When Lu$_{3}$Si$_{3}$B$_{2}$H (P$\bar{6}$2m) is calculated with r²SCAN, the magnetization M is 0.0 μ_B/atom.
We ran r²SCAN+rVV10 on CsSn2Cl5 (I4/mcm) and found that its magnetization M is 0.0 μ_B/atom.
When ZnBe(CN$_{2}$)$_{2}$ (C222) is calculated with r²SCAN, the magnetization M is 0.0 μ_B/atom.
When Ni$_{3}$CdBiS$_{2}$ (R$\bar{3}$m) is calculated with r²SCAN, the magnetization M is 0.0 μ_B/atom.
We ran r²SCAN+rVV10 on BaTl$_{2}$Bi$_{2}$S$_{2}$ (R$\bar{3}$m) and found that its magnetization M is 0.0 μ_B/atom.
We ran r²SCAN on BeVO$_{2}$(PO$_{4}$) (P1) and found that its magnetization M is 0.0 μ_B/atom.
We ran r²SCAN on Y3ZnC (Cmcm) and found that its magnetization M is 0.2 μ_B/atom.
We ran r²SCAN on CaCdSi$_{2}$P$_{4}$ (I$\bar{4}$) and found that its magnetization M is 0.0 μ_B/atom.
When Heusler Ru$_{2}$VSi is calculated with r²SCAN (remark: the magnetic order is undecided), the magnetization M is 0.0 μ_B/atom.
We ran r²SCAN on YSbS (P4/nmm) and found that its magnetization M is 0.0 μ_B/atom.
When A15 V$_{3}$Rh is calculated with r²SCAN, the magnetization M is 0.0 μ_B/atom.
When K5PdSbH2 (P4/mmm) is calculated with r²SCAN, the magnetization M is 0.0 μ_B/atom.
We ran r²SCAN on CsNaPO$_{3}$F (P2$_{1}$/m) and found that its magnetization M is 0.0 μ_B/atom.
When Ga$_{5}$Si$_{11}$As$_{4}$ (R3m) is calculated with r²SCAN, the magnetization M is 0.0 μ_B/atom.
We ran optB86b-vdW on InAlP2S8 (P222) and found that its magnetization M is 0.0 μ_B/atom.
We ran PBEsol on CsK$_{2}$Au$_{2}$ (I4/mmm) and found that its magnetization M is 0.0 μ_B/atom.
We ran PBEsol on TaReP (Pnma) and found that its magnetization M is 0.0 μ_B/atom.
When LiTiGeBO6 (P1) is calculated with r²SCAN, the magnetization M is 0.0 μ_B/atom.
We ran r²SCAN on MgZnMo$_{2}$O$_{8}$ (C2/m) and found that its magnetization M is 0.0 μ_B/atom.
We ran r²SCAN on barium orthotitanate (Ba$_{2}$TiO$_{4}$) (C2/m) and found that its magnetization M is 0.0 μ_B/atom.
When Li$_{5}$Bi$_{6}$ (Immm) is calculated with r²SCAN+rVV10, the magnetization M is 0.0 μ_B/atom.
When YTeCl (Pmmn) is calculated with r²SCAN, the magnetization M is 0.0 μ_B/atom.
When NaLi3H4 (P4/mmm) is calculated with r²SCAN, the magnetization M is 0.0 μ_B/atom.
We ran r²SCAN on LiMgSCl (Pmc21) and found that its magnetization M is 0.0 μ_B/atom.